DFT results

* N substituting for O near the a-HfO$_{2}$/a-InGa$_{3}$Zn$_{2}$O$_{8}$ interface, z = 0.1 Å into a-InGa$_{3}$Zn$_{2}$O$_{8}$ (z = 0 at interface 1), bonding neighbors: 2 Hf, 1 In: HISS (remark: one site in one model; one charge is only metastable; the glass itself may hold the carrier; includes a wider rearrangement of the stack; not converged with the cell's size; its depth differs with its charge; the same calculation in HSE06 missed its lab check) ε(+2/+1) − E$_{VBM}$, a-InGa$_{3}$Zn$_{2}$O$_{8}$ 4.03 eV
* Ge(100)-(2×1), with one Br on each dimer atom, etch step (*Ge)GeBr3 + Cl2(g) → *GeCl + GeBr3Cl(g) (Cl2 breaking the last Ge-Ge back bond; once the site has reacted with 2 Br2), 1.28 nm² cell: r²SCAN+rVV10 (remark: includes the strain of a crowded layer; may include the relief of strain in an etched pit) zero-point correction ΔE$_{ZPE}$ to the energy of reaction from isolated reactants to isolated products 0.03 eV
* bare p(2×2)-reconstructed Si$_{0.5}$Ge$_{0.5}$(100) surface with buckled dimers, one impact of a neutral 50 eV Ar atom, incident at 55° from the normal, on a line that passes 0.66 Å from Si 3.0 Å below the top and 1.91 Å from Si 1.8 Å below the top, slab at 0 K: r²SCAN molecular dynamics (remark: one trajectory, not a mean) end-of-run kinetic energy of the non-escaping atoms at t = 608 fs 8.31 eV, change in potential energy ΔU at the end of the trajectory, t = 608 fs 16.75 eV, energy extracted by the damping forces emulating the rest of the solid over the whole 608 fs run 20.97 eV
* reaction HI* → H* + I* on Co/Si-terminated CoSi(100) precovered with 6.0 I per nm², slab area 1.17 × 10⁻¹⁴ cm² per cell: rev-vdW-DF2 (remark: this method missed its lab check on clean surfaces' barriers; it binds differently on the clean surface; the clean surface's value is doubtful) ΔΔE_TS (covered − clean, each vs. gas phase) 1.04 eV
* a shorted capacitor of polar (Pca21) Hf0.5Zr0.5O2 (001) between Nb(110) electrodes, 8 cation planes thick, ordered alloy, bcc Nb strained to fit the film, abrupt single-domain model, polarization counted from cubic fluorite, polarized from bottom to top, with one O moved from the film's outermost layer into the electrode at the bottom interface, one per 79 Å², neutral cell, planes counted from the interface that the polarization points away from: r²SCAN+rVV10 (remark: not checked against measurements) polar cation–anion offset (out of plane, cation plane no. 2) 0.29 Å, polar cation–anion offset (out of plane, cation plane no. 3) 0.29 Å, polar cation–anion offset (out of plane, cation plane no. 4) 0.29 Å, polar cation–anion offset (out of plane, cation plane no. 5) 0.29 Å, polar cation–anion offset (out of plane, cation plane no. 6) 0.29 Å, polar cation–anion offset (out of plane, cation plane no. 7) 0.30 Å
* TiSi in Pnma, Ge$_{\mathrm{i}}$ diffusion, setting with b shortest and a longest: RPBE on r²SCAN geometries (remark: not checked against measurements) activation energy for migration in the [010] direction 1.79 eV, 3D migration barrier 2.07 eV, dissolution energy of Ge at the rate-limiting saddle point (reference: bulk germanium) 5.88 eV, energy of the true interstitial relative to the lowest-energy configuration, in which it occupies a host site 0.55 eV, migration barrier for purely interstitial diffusion, without occupying a host lattice site 1.24 eV
* β-Si$_{3}$N$_{4}$(0001) with NH$_{2}$ and NH coverages of 6.0 and 6.0 nm⁻², band of the wag of BH2 bonded to B and N (the lower in wavenumber of 2 such; 2 modes per cell) at the reacting site after the step N-H* + B2H6 → N-B2H5* + H2, computational cell 1.5 nm² in area: GGA-PBEsol (remark: such values missed their lab check in r2SCAN+rVV10; the product may have lower forms) intensity-weighted band center in the harmonic approximation 953 1/cm
* the reaction CHCHCCO* → CHCHC* + CO* on Ir(100): harmonic transition-state theory on rev-vdW-DF2 (remark: this method missed its lab check on barriers) log10 k$_{f}$(200 °C) in s⁻¹ 8.8, log10 k$_{f}$(300 °C) in s⁻¹ 9.7, log10 k$_{f}$(400 °C) in s⁻¹ 10.2, log10 of the reverse reaction rate per site in s⁻¹ at unit coverages and 300 °C 3.3
* amorphous In-Ga-Zn oxide (In:Ga:Zn = 1:4:1), H atom (of a hydroxyl; nearest O at 0.983 and 1.90 Å; its O has Zn at 1.99 Å (which has 4 O), Ga at 2.04 Å (5 O), Zn at 2.17 Å (4 O)) at an O vacancy holding two H (charge +2; as one H on metal and a hydroxyl; the missing O was bonded to 1 In, 1 Ga and 1 Zn; nearest metals Ga at 2.1 Å, Zn at 2.2 Å, In at 2.7 Å, Ga at 2.8 Å and Zn at 3.1 Å): r²SCAN (remark: such values missed their lab check, which had only other elements; a learned potential made the glass) nuclear quadrupole coupling constant C_Q of ²H 0.243 MHz, asymmetry η$_{Q}$ of the quadrupole coupling tensor 0.03
* clean α-Al$_{2}$O$_{3}$(0001), ligand transfer O* + Hacnac → O-H* + acnac* (acnac = 4-iminopent-2-en-2-olate), which hands acnac to a top Al atom (originally bonded to 3 O), periodic surface cell, 1.37 nm² in area: transition-state theory on RPBE//r²SCAN+rVV10 (remark: not checked against measurements) log10 of the unimolecular rate constant in s⁻¹ at 150 °C, adsorbed state to transition state 6.9, log10 of the unimolecular rate constant in s⁻¹ at 250 °C, adsorbed state to transition state 8.0, log10 of the unimolecular rate constant in s⁻¹ at 350 °C, adsorbed state to transition state 8.8
* monoclinic ZrO$_{2}$, Nb$_{\mathrm{Zr}}$–Sc$_{\mathrm{Zr}}$ center, charge +1, spin 1/2, about C1 symmetry, nucleus: Nb with 7 O at 1.87 to 2.32 Å, part of the defect, 4.27 Å from the atom with the most spin: PBEsol on HSE06 geometries (remark: not checked against measurements; a lower, rearranged state exists) nuclear quadrupole coupling constant for niobium-93 -57.8 MHz
* substitutional Sc at a site 2.5 Å below the Cu(110) surface: rev-vdW-DF2 (remark: this method missed its lab check on pure metals) substitutional formation energy E$_{form}$ (Sc supplied by solid scandium, Cu removed to solid copper) -0.47 eV, segregation energy relative to the equivalent site 3.7 Å below the surface (negative if this site is favored) -0.28 eV